Task: estimate the GGA-PBEsol result for the Co_2 cluster on OH/H-terminated Si(100)-(2×1) (one OH and one H per dimer, all OH on the same side of the dimer row) (energetically lowest form found, including reactive binding to the surface) (remark: the same calculation in r2SCAN+rVV10 missed its lab check; an atom lies within the surface; it reacts with the surface, and a lower structure may well be missing).
Answer: per-atom dissociation energy of the supported cluster into isolated adatoms -0.49 eV, per-atom energy with the bulk metal as zero 1.15 eV and cluster binding energy per atom with respect to atoms in vacuum (> 0 if bound) 4.67 eV

Q: What does r2SCAN+rVV10 give for (Zn, Si)-codoped w-GaN with Zn on 8.33% and Si on 8.33% of cation sites (film orientation (0001), biaxial strain 0%, one Ga₄₀Zn₄Si₄N₄₈ SQS, switching path: uniform, via layered hexagonal) (remark: this method missed its lab check; real films switch at far lower fields)?
A: The intrinsic coercive field from the maximum slope of the switching path, forward is 45.0 MV/cm and the intrinsic coercive field for backward switching, from the steepest slope of the energy path is 44.6 MV/cm.

Task: estimate the rev-vdW-DF2 result for CoCl₂ on Co/Si-terminated CoSi(100) with 15.4 preadsorbed H atoms/nm² (1.17 nm² of surface per periodic cell).
Answer: Bader net charge Q_ads -0.79 e, adsorption-induced work function shift Δφ 0.80 eV and harmonic ν_max of the adsorbate 375 cm⁻¹

Task: estimate the r²SCAN result for ruthenium dioxide (P4₂/mnm, tetragonal) (rutile structure, shear on the (010) plane in the [001] direction, remaining stresses relaxed to zero) (remark: run without spin, though a magnetic state lies lower at the highest stress; past the first instability in r2SCAN).
Answer: true shear stress τ at γ = 26.2% 28.4 GPa and true shear stress τ at γ = 27.1% 28.7 GPa